Simulation summary

Q: What does DFT-PBEsol give for a neutral vacant vanadium site (Va_V) in Ru3V2 (I4/mmm) (25-atom simulation cell, V-rich chemical potentials)?
A: The E_form is 2.01 eV.

Q: What does SevenNet-l3i5 (machine-learned potential) give for a neutral O vacancy in SrGd2O4 (Fd-3m) (28-atom cell, from the pure elements)?
A: The E_form is 6.81 eV.

Task: estimate the MACE-MPA-0 (machine-learned potential) result for a neutral Ni-on-Sc antisite in ScNi3B2 (Imma) (36-atom cell, from the pure elements).
Answer: E_form 1.94 eV

Task: estimate the DFT (LDA) result for a neutral vacant calcium site (VCa) in CaMg2MnSe4 (Fmmm) (32-atom cell, μi = μi(pure element)) (remark: doubtful: it includes the strain energy of another functional's geometry).
Answer: E_form 4.56 eV

Q: What does hybrid DFT (HSE06) give for a neutral platinum antisite on the magnesium site (PtMg) in AlCuMg3PtY3 (P3) (27-atom cell, μi = μi(pure element)) (remark: doubtful: it includes the strain energy of another functional's geometry)?
A: The E_form is -1.43 eV.

Q: What does SCAN+rVV10 give for a neutral titanium antisite on the iridium site (TiIr) in IrMgRhTi (F-43m) (32-atom cell, μi = μi(pure element)) (remark: doubtful: it includes the strain energy of another functional's geometry)?
A: The E_form is 2.97 eV.

Task: estimate the DFT (r2SCAN) result for a neutral Ga vacancy (12-fold site) in BaNi4Ga6 (P-6m2) (33-atom cell, from the pure elements).
Answer: E_form 1.48 eV

Task: estimate the DFT-PBEsol result for a neutral mercury antisite on the cadmium site (HgCd) (site 3 of 5) in Cd5Hg2S8Zn (P1) (32-atom cell, μi = μi(pure element)).
Answer: E_form 0.92 eV

Task: estimate the SevenNet-0 (machine-learned potential) result for a neutral Li interstitial in Sr2ScRuO6 (R-3) (30-atom cell, from the pure elements) (remark: not the ground state).
Answer: E_form -0.47 eV

Q: What does r2SCAN+D3(BJ) give for the neutral titanium self-interstitial (Ti_i) in TeTi (P4/nmm) (32-atom simulation cell, Te-rich chemical potentials)?
A: The E_form is 3.58 eV.

Q: What does MACE-MPA-0 (machine-learned potential) give for a neutral vacant barium site (VBa) (8-fold site) in Ba3O6Zr2 (I4/mmm) (33-atom cell, μi = μi(pure element))?
A: The E_form is 0.78 eV.

Q: What does PET-OMat-S (machine-learned potential) give for a neutral vacant scandium site (VSc) in InMgSc2 (Cmcm) (32-atom cell, μi = μi(pure element))?
A: The E_form is 1.27 eV.

Q: What does DFT-PBEsol give for a neutral vacant indium site (VIn) (site 2 of 3) in In5P3Sb2 (C2) (30-atom cell, μi = μi(pure element))?
A: The E_form is 2.88 eV.

Task: estimate the DFT-PBEsol result for a neutral vacant chlorine site (VCl) in Cl2F2RbSc (P4/mmm) (24-atom cell, μi = μi(pure element)).
Answer: E_form 4.34 eV

Q: What does r2SCAN+D3(BJ) give for a neutral La vacancy (site 2 of 3) in La3LuO6 (Pm) (30-atom cell, from the pure elements)?
A: The E_form is 12.79 eV.

Task: estimate the hybrid DFT (HSE06) result for a neutral vacant iridium site (VIr) (site 3 of 3) in B4Ca2Ir5 (Fmmm) (44-atom cell, μi = μi(pure element)) (remark: doubtful: it includes the strain energy of another functional's geometry).
Answer: E_form 3.71 eV